hexagonal Sc6RhAs2 in P-62m
functional: r2SCAN+SOC
remark: doubtful: it includes the strain energy of another functional's geometry
formation energy per atom: -0.97 eV atom⁻¹

tetragonal V4AgS8 in I-4m2
functional: DFT (r2SCAN)
formation energy per atom: -0.89 eV atom⁻¹

triclinic Fe2Si8As3P5 in P1
functional: DFT (r2SCAN)
formation energy per atom: -0.20 eV atom⁻¹

tetragonal KLaZrSnO6 in I-4
functional: MACE-MPA-0 (machine-learned potential)
formation energy per atom: -2.78 eV atom⁻¹